Fe2AlB2 MAB phase (magnetic ordering: UUD) was studied in DFT-r2SCAN (remark: doubtful), where its total energy with respect to the ferromagnetically initialised state equals 137.4 meV per Fe atom.
FePdSb (P4/nmm) (collinear uudd ordering) was studied in DFT-HSE06 (remark: doubtful), where its total energy with respect to the ferromagnetically initialised state equals 159.4 meV per Fe atom.
Within DFT (LDA), SrMoFeP2 (I-4m2) (magnetic ordering: UUD) (remark: doubtful) is found to have a total energy with respect to the ferromagnetically initialised state of -1.710 meV per Fe atom.
Ta2VFe3 (R-3m) (spins 120° order) was studied in DFT-r2SCAN (remark: doubtful), where its total energy with respect to the ferromagnetically initialised state equals 145.3 meV per Fe atom.
Within DFT-r2SCAN, LaFeO3 (R-3c) (collinear uudd ordering) (remark: doubtful) is found to have a total energy with respect to the ferromagnetically initialised state of -184.3 meV per Fe atom.